formula; space group; case; functional; remark; result
SrLaAg2Ge2; P-3m1; neutral missing Ag atom, 24-atom host supercell, chemical potentials taken from the elemental phases; DFT (PBEsol); -; ΔE_f 1.18 eV
LaYP2; R-3m; (10-10) surface plane, 10.6 Å slab; hybrid DFT (HSE06); -; theoretical band-gap energy 0.38 eV
IrCoSi; P4/nmm; substitutional Ru impurity at the Ir site, sublattice concentration 1/8; hybrid DFT (HSE06); doubtful: a missing or small moment may come from starting with too little spin, or none; near-Fermi-level density of states (DOS, window half-width ≈ 0.4 eV) 0.539 states/eV per atom
SrScAs; P4/nmm; (100) surface plane, 10.6 Å slab; PET-OMat-S (machine-learned potential); -; surface formation energy 0.65 J m-2